Computed values

pristine monoclinic ZrO2(-111), Co atom (in C12H10Co2O6; bonded to 6 C and Co) of reacted dicobalt hexacarbonyl tert-butylacetylene (rearranged), 0.75 nm⁻² coverage
functional: r2SCAN on r2SCAN+rVV10 geometries
remark: other products may be lower
Bader atomic charge q(Co) in the electronic ground state: 0.55 e
Bader charge of Co with the core hole (hole charge included): 0.40 e
gain in QTAIM electron population of the adsorbate due to the core hole (exaggerates the charge transfer): 0.18

bare Co(0001), surface Co atom (bonded to 9 Co, and to C of the adsorbate; 0.1 Å above the adsorbate-free surface's top heavy atom; one of 3 alike) beside the adsorbed product of the step Mo(CO)6 → Mo(CO)5* + CO*, coverage 1.19 per nm²
functional: r2SCAN on r2SCAN+rVV10 geometries
remark: the product may have lower forms
Bader atomic charge q(Co) in the electronic ground state: 0.08 e
Bader charge of Co with the core hole (hole charge included): -0.03 e
Co atomic spin moment (ground state): 1.63 Bohr magnetons
spin moment on the cobalt atom in the core-hole final state: 0.33 Bohr magnetons
initial-state ΔBE(Co 2p3/2) range across like atoms (max − min): 0.05 eV

NbAl3 (niobium trialuminide) in No. 139, cobalt-for-aluminum substitution (CoAl), most favorable crystallographically distinct site
functional: DFT (r2SCAN)
net Bader charge of cobalt: -0.89 e
Co magnetic moment: 1.72 Bohr magnetons
V_rel: -2.0 Å^3
d_min(Co-Al): 2.66 Å
d_min(Co-Nb): 2.90 Å

an extra Co atom in amorphous Ta2O5, charge +2, mean over cells
functional: DFT (r2SCAN)
remark: a learned potential made the glass
Bader atomic charge of Co at the TS of the hop: 1.34 e
transition-state total magnetic moment for migration: 3 Bohr magnetons
nearest-neighbour distance of Co at the migration saddle point: 1.91 Å
strain energy of the glass at the transition state of migration: 2.09 eV

single interstitial Co atom in a-WO3, defect charge +2, ensemble average over cells
functional: DFT (r2SCAN)
remark: a learned potential made the glass
Bader charge of Co at the start of migration: 1.51 e
net spin moment at the initial site of the migration path: 3 Bohr magnetons
minimum Co–neighbour separation at the beginning of the migration path: 1.96 Å
host strain energy at the start of the migration path: 1.84 eV

ScAl intermetallic in No. 221, cobalt-for-scandium substitution (CoSc)
functional: DFT (r2SCAN)
net Bader charge of cobalt: -1.89 e
Co magnetic moment: 1.29 Bohr magnetons
V_rel: -9.6 Å^3
d_min(Co-Al): 2.56 Å

single interstitial Co atom in a-Al2SiO5, defect charge +2, ensemble average over cells
functional: DFT (r2SCAN)
remark: a learned potential made the glass
Bader charge of Co at the start of migration: 1.39 e
net spin moment at the initial site of the migration path: 3 Bohr magnetons
minimum Co–neighbour separation at the beginning of the migration path: 1.96 Å
host strain energy at the start of the migration path: 2.10 eV

single interstitial Co atom in a-ZnSnO3, total cell charge +3, mean over cells of the lowest-energy site
functional: DFT (r2SCAN)
remark: a learned potential made the glass
Co Bader charge: 1.50 e
net spin moment: 1 Bohr magnetons